DFT results

- wurtzite AlN (space group P63mc), Sc on Al's site next to Zr on Al's site, charge -1, spin 1, about Cs symmetry, nucleus: Sc with 4 N at 2.07 to 2.13 Å, part of the defect, 2.79 Å from the atom with the most spin: r2SCAN on HSE06 geometries (remark: not checked against measurements) eQV_zz/h at the ⁴⁵Sc nucleus -14.2 MHz
- 4H-SiC, complex formed by a vanadium atom occupying a silicon lattice site and a scandium atom occupying a silicon lattice site, 4H polytype, charge +1, spin 1/2, on the quasi-cubic site of Si and the quasi-cubic site of Si, about C1 symmetry, nucleus: Sc with 5 C at 2.08 to 2.94 Å, part of the defect, 2.17 Å from the atom with the most spin: DD-PBE0 on HSE06 geometries (remark: not checked against measurements) eQV_zz/h at the ⁴⁵Sc nucleus -12.6 MHz
- wurtzite GaN (space group P63mc), Mn on Ga's site next to Sc on Ga's site, charge +2, spin 1, about Cs symmetry, nucleus: Sc with 4 N at 2.04 to 2.14 Å, part of the defect, 3.18 Å from the atom with the most spin: DFT-HSE06 (remark: not checked against measurements) eQV_zz/h at the ⁴⁵Sc nucleus -10.7 MHz, EFG asymmetry parameter η 0.55
- B1 MgO, complex formed by a scandium atom occupying a magnesium lattice site and a scandium atom occupying a magnesium lattice site, charge +1, spin 1/2, about D2h symmetry, nucleus: Sc with 6 O at 2.11 to 2.17 Å, part of the defect and with the most spin, mean of 2 alike: DD-PBE0 on HSE06 geometries (remark: not checked against measurements) eQV_zz/h at the ⁴⁵Sc nucleus 1.82 MHz